Simulation summary

Bi1 Sb5 Te9 (Cm), freestanding sheet, 2L by PBE+D3(BJ) => cleavage energy Ecl 0.5 J/m2
Ga1 In1 Pt1 (F-43m), (110) slab, slab thickness = 6.6 Å by DFT-PBE => vacuum work function 4.4 eV
omega-titanium, (10-10) slab, slab thickness = 18.5 Å by DFT-PBEsol => vacuum work function 3.5 eV [lab value: Ti (P63/mmc): work function = 4.1 eV (photoelectric)]
Br3 I3 Na2 Re1, freestanding sheet by DFT (r2SCAN) => magnetic moment 0.3 μB per atom
HfSn3O8 (Pmmm), Ga substituting for Sn (site 2 of 3), 1 in 6 by DFT (r2SCAN) => net spin magnetization integrated over the cell 0.926 Bohr magnetons, maximum local spin moment 0.130 Bohr magnetons
Au2 La1 (Imma), neutral Au vacancy, simulation box of 24 atoms by SCAN => electronic density of states near the Fermi level (within about 0.4 eV) 0.695 states/eV per atom
C1 Ge1 Si2 (P3m1), As dopant on a Ge site (site 2 of 3), sublattice concentration 1/9 by DFT-PBEsol => lattice constant a 3.419 Å, lattice parameter c 17.80 Å, avg. dopant–NN distance (4 neighbors) 2.326 Å, relative variation of the volume per atom 0.836 %
Cu1 O4 Sn3 (P4mm), Sb dopant on a Sn site (site 3 of 3), sublattice concentration 1/12 by rev-vdW-DF2 => electronic density of states near the Fermi level (within about 0.4 eV) 0.126 states/eV per atom
Ge2 Si2 Ta1 Ti1 (C2), (100) slab, slab thickness = 8.6 Å by DFT-PBE => vacuum work function 4.3 eV
NbTi3O8 (Cmmm), neutral Ti vacancy (site 2 of 2), 24-atom cell, from the pure elements by AM05 (remark: doubtful: it includes the strain energy of another functional's geometry) => E_f 9.3 eV
Nb5Si3 (P63/mcm), neutral H interstitial, 32-atom cell, Si-rich by vdW-DF2 (remark: doubtful: it includes the strain energy of another functional's geometry) => E_f -0.5 eV
BiSbTe3, In substituting for Bi in a sheet, 1 in 4 by HSE06@PBE (remark: doubtful) => ionization potential 5.3 eV
L12 PtAu3 (Pm-3m) by SevenNet-0 (machine-learned potential) => atomic volume 17 Å^3/atom
ordered Sc0.5In0.5N (R-3m) by DFT-PBEsol => electron effective mass 0.69 m0
L10 NiFe, (110) slab, slab thickness = 10.5 Å by PW91 => magnetic moment 1.7 μB per atom
4H-Ba0.5Sr0.5MnO3, neutral Ba vacancy, simulation box of 40 atoms by DFT-PBEsol (remark: not the ground state) => avg. 1NN radial relaxation around the defect (+ outward, − inward) 0.008 Å, displacement d_max of the most displaced host atom 0.124 Å